Computed values

| Crystal | Case | Functional | Remark | Relaxation volume ΔV_rel of the -3 charge state, Fermi energy at the valence band edge [Å³] | Ω_rel for q = -3 with EF at the conduction-band minimum [Å³] | ∂E^f/∂ε_biax, (001) plane, tensile ε > 0, q = -3, EF = VBM [meV/%] | Slope of defect formation energy vs. tensile strain, uniaxial stress along [100], charge -3, Fermi level at the valence band edge [meV/%] |
|---|---|---|---|---|---|---|---|
| ferroelectric orthorhombic hafnium oxide | Si replacing Hf paired with Al replacing Hf, ground-state structure at each charge state q | DD-r2SCAN | not checked against measurements | 9.1 | 3.7 | -289 | -15 |